First-principles data

Formula, Space group, Method, Result
C2H6AlCl3Te, "Pbcm, No. 57", r2SCAN+rVV10, principal EFG component Vzz at the Te site -52.5 ×10²¹ V/m²; ηQ(Te) 0.59
C14H14CdN4S2, P21/c, r2SCAN+rVV10, principal EFG component Vzz at the Cd site 8.16 ×10²¹ V/m²; ηQ(Cd) 0.43; principal EFG component Vzz at the S site 20.8 ×10²¹ V/m²; ηQ(S) 0.21; S quadrupolar coupling constant CQ (absolute value) 34.9 MHz; highest pure quadrupole resonance frequency of sulfur 17.6 MHz
ordered ZrBr1.5Cl1.5, "P-62m, No. 189", r2SCAN+rVV10, principal EFG component Vzz at the Zr site -13.1 ×10²¹ V/m²; ηQ(Zr) 0.00; Zr quadrupolar coupling constant CQ (absolute value) 55.9 MHz; highest pure quadrupole resonance frequency of zirconium 16.8 MHz; principal EFG component Vzz at the Br site -11.0 ×10²¹ V/m²; ηQ(Br) 0.53
Y4NiIr3, "Pmmm, No. 47", DFT (r2SCAN), principal EFG component Vzz at the Ni site 0.94 ×10²¹ V/m²; ηQ(Ni) 0.20; Ni quadrupolar coupling constant CQ (absolute value) 3.66 MHz; highest pure quadrupole resonance frequency of nickel 1.84 MHz
Rh4PdB2, "Ima2, No. 46", DFT (r2SCAN), principal EFG component Vzz at the Pd site 1.78 ×10²¹ V/m²; ηQ(Pd) 0.77; Pd quadrupolar coupling constant CQ (absolute value) 28.4 MHz; highest pure quadrupole resonance frequency of palladium 7.80 MHz
Cs3YF6, "I4/mmm, No. 139", DFT (r2SCAN), principal EFG component Vzz at the Y site 5.81 ×10²¹ V/m²; ηQ(Y) 0.00
Sc4MgHf2, "R-3m, No. 166", DFT (r2SCAN), principal EFG component Vzz at the Mg site -1.37 ×10²¹ V/m²; ηQ(Mg) 0.00; Mg quadrupolar coupling constant CQ (absolute value) 6.57 MHz; highest pure quadrupole resonance frequency of magnesium 1.97 MHz; principal EFG component Vzz at the Hf site 16.6 ×10²¹ V/m²; ηQ(Hf) 0.00
Sc4NiPt2, "R-3m, No. 166", DFT (r2SCAN), principal EFG component Vzz at the Ni site 0.41 ×10²¹ V/m²; ηQ(Ni) 0.00; Ni quadrupolar coupling constant CQ (absolute value) 1.59 MHz; highest pure quadrupole resonance frequency of nickel 0.797 MHz
Ca2YPt7P3, "I-4m2, No. 119", DFT (r2SCAN), principal EFG component Vzz at the Ca site 0.42 ×10²¹ V/m²; ηQ(Ca) 0.57; Ca quadrupolar coupling constant CQ (absolute value) 0.417 MHz; highest pure quadrupole resonance frequency of calcium 0.086 MHz; principal EFG component Vzz at the Y site 0.30 ×10²¹ V/m²; ηQ(Y) 0.00
manganese phosphorus triselenide, "C2/m, No. 12", r2SCAN+rVV10, principal EFG component Vzz at the Mn site -1.13 ×10²¹ V/m²; ηQ(Mn) 0.06; Mn quadrupolar coupling constant CQ (absolute value) 9.01 MHz; highest pure quadrupole resonance frequency of manganese 2.70 MHz; principal EFG component Vzz at the P site -0.35 ×10²¹ V/m²; ηQ(P) 0.07
FrTiTe2, "C2/c, No. 15", r2SCAN+rVV10, principal EFG component Vzz at the Fr site 5.62 ×10²¹ V/m²; ηQ(Fr) 0.79; principal EFG component Vzz at the Ti site -3.38 ×10²¹ V/m²; ηQ(Ti) 0.14; Ti quadrupolar coupling constant CQ (absolute value) 20.2 MHz; highest pure quadrupole resonance frequency of titanium 4.31 MHz
Rb2LiPuCl6, "Fm-3m, No. 225", r2SCAN+U, principal EFG component Vzz at the Rb site 0.005 ×10²¹ V/m²; ηQ(Rb) 0.00; Rb quadrupolar coupling constant CQ (absolute value) 0.016 MHz; highest pure quadrupole resonance frequency of rubidium 0.008 MHz; principal EFG component Vzz at the Li site -0.014 ×10²¹ V/m²; ηQ(Li) 0.00
HfTaN, P4/nmm, DFT (r2SCAN), principal EFG component Vzz at the Hf site -23.8 ×10²¹ V/m²; ηQ(Hf) 0.00; Hf quadrupolar coupling constant CQ (absolute value) 1938 MHz; highest pure quadrupole resonance frequency of hafnium 415 MHz; principal EFG component Vzz at the N site -2.03 ×10²¹ V/m²; ηQ(N) 0.00
Ag2ZrTe3, "P21/m, No. 11", r2SCAN+rVV10, principal EFG component Vzz at the Zr site 3.04 ×10²¹ V/m²; ηQ(Zr) 0.74; Zr quadrupolar coupling constant CQ (absolute value) 12.9 MHz; highest pure quadrupole resonance frequency of zirconium 3.57 MHz
ordered Rb0.5Na1.5AgBi, "Pm, No. 6", r2SCAN+rVV10, principal EFG component Vzz at the Rb site -3.35 ×10²¹ V/m²; ηQ(Rb) 0.26; Rb quadrupolar coupling constant CQ (absolute value) 10.8 MHz; highest pure quadrupole resonance frequency of rubidium 5.47 MHz; principal EFG component Vzz at the Ag site -16.8 ×10²¹ V/m²; ηQ(Ag) 0.40
CaGa2, P63/mmc, DFT (r2SCAN), principal EFG component Vzz at the Ca site 0.31 ×10²¹ V/m²; ηQ(Ca) 0.00; Ca quadrupolar coupling constant CQ (absolute value) 0.309 MHz; highest pure quadrupole resonance frequency of calcium 0.066 MHz; principal EFG component Vzz at the Ga site 4.25 ×10²¹ V/m²; ηQ(Ga) 0.00
ZrNi4Al2, "P21/m, No. 11", DFT (r2SCAN), principal EFG component Vzz at the Zr site 8.25 ×10²¹ V/m²; ηQ(Zr) 0.29; Zr quadrupolar coupling constant CQ (absolute value) 35.1 MHz; highest pure quadrupole resonance frequency of zirconium 10.4 MHz
barium hexafluoroplumbate, "R-3, No. 148", DFT (r2SCAN), principal EFG component Vzz at the F site 13.1 ×10²¹ V/m²; ηQ(F) 0.25
Rb3Ga(IO3)6, "P-1, No. 2", DFT (r2SCAN), principal EFG component Vzz at the Ga site 2.15 ×10²¹ V/m²; ηQ(Ga) 0.45; Ga quadrupolar coupling constant CQ (absolute value) 8.91 MHz; highest pure quadrupole resonance frequency of gallium 4.61 MHz
AgCrTe2, "R3m, No. 160", r2SCAN+rVV10, principal EFG component Vzz at the Ag site -8.32 ×10²¹ V/m²; ηQ(Ag) 0.00; principal EFG component Vzz at the Cr site 1.00 ×10²¹ V/m²; ηQ(Cr) 0.00; Cr quadrupolar coupling constant CQ (absolute value) 3.64 MHz; highest pure quadrupole resonance frequency of chromium 1.82 MHz
La4Ge2N, "Cmce, No. 64", DFT (r2SCAN), principal EFG component Vzz at the Ge site -4.49 ×10²¹ V/m²; ηQ(Ge) 0.03; Ge quadrupolar coupling constant CQ (absolute value) 21.3 MHz; highest pure quadrupole resonance frequency of germanium 3.55 MHz; principal EFG component Vzz at the N site 3.65 ×10²¹ V/m²; ηQ(N) 0.01
Al2Ge2O7, P21/c, DFT (r2SCAN), principal EFG component Vzz at the Al site -1.62 ×10²¹ V/m²; ηQ(Al) 0.71; Al quadrupolar coupling constant CQ (absolute value) 5.75 MHz; highest pure quadrupole resonance frequency of aluminum 1.60 MHz; principal EFG component Vzz at the Ge site -8.18 ×10²¹ V/m²; ηQ(Ge) 0.75
LaPdGa5, "P4/mmm, No. 123", DFT (r2SCAN), principal EFG component Vzz at the Pd site -1.37 ×10²¹ V/m²; ηQ(Pd) 0.00; Pd quadrupolar coupling constant CQ (absolute value) 21.9 MHz; highest pure quadrupole resonance frequency of palladium 6.58 MHz
CaBi2IrO8, "Cmmm, No. 65", DFT (r2SCAN), principal EFG component Vzz at the Ca site 4.90 ×10²¹ V/m²; ηQ(Ca) 0.58; Ca quadrupolar coupling constant CQ (absolute value) 4.83 MHz; highest pure quadrupole resonance frequency of calcium 0.999 MHz; principal EFG component Vzz at the Bi site 18.8 ×10²¹ V/m²; ηQ(Bi) 0.25